Computed values

At the HSE06 level, HgWS₂ (P6̄m2, no. 187) shows a computed least direct gap of 0.07 eV and a computed band gap with spin-orbit coupling of 0.06 eV. According to HSEsol, Ba₂₃In₁₆SnP₃₂ (P2, no. 3) (non-spin-polarized) has a formation energy of -0.9 eV per atom. At the r2SCAN+rVV10 level, ordered InSb₀.₁₂₅P₀.₈₇₅ (F4̄3m, no. 216) shows a density of 4.92 g/cm³, an energy above competing phases of 28 meV/atom and a cohesive energy of 3.35 eV/atom. According to r2SCAN+rVV10, LiRhCdSn (R3̄m, no. 166) has a bulk modulus of 105 GPa. According to r2SCAN+rVV10, Bi₆CuHf₆S₁₉Cl₅ (P2₁/m, no. 11) has a computed band gap of 1.1 eV. According to PBEsol, Ti₃C(101̄2) (P3̄m1, no. 164) has a work function of 4.0 eV. According to r²SCAN, Na₂Pt₂CuAg (C2/m, no. 12) has a formation energy of -0.2 eV per atom. At the r2SCAN+rVV10 level, ordered BaZr₀.₅Ti₀.₅S₃ (Cm, no. 8) shows a magnetic moment of 0.0 μB per atom. According to r2SCAN+U+rVV10, CuNiTeSe₃O₁₀ (P1, no. 1) has a density of 5.01 g/cm³ and an energy above competing phases of 37 meV/atom. At the r²SCAN level, K4CaF6 (R-3c) shows a shear modulus of 16 GPa and a Young's modulus of 40 GPa. At the r²SCAN level, a neutral Ga vacancy in ordered Ga₀.₂₅Al₀.₇₅As (P4̄3m, no. 215) shows a change of the net moment by a vacancy of 2.6 μB. At the HSEsol level, Th2N2Te (I4/mmm) shows a formation energy of -2.0 eV per atom. According to r²SCAN, CoNi₁₂Ga₃ (Im3̄m, no. 229) has a shear modulus of 94 GPa and a Young's modulus of 245 GPa. At the r2SCAN+rVV10 level, Zr₂Te₅ (Pmma, no. 51) shows a computed band gap of 0.0 eV. According to HSE06 with spin-orbit coupling, LiTaO₂ (P6₃/mmc, no. 194) has a computed band gap of 2.5 eV. According to r²SCAN, LiLuTe₂ (P3̄m1, no. 164) has a magnetic moment of 0.0 μB per atom.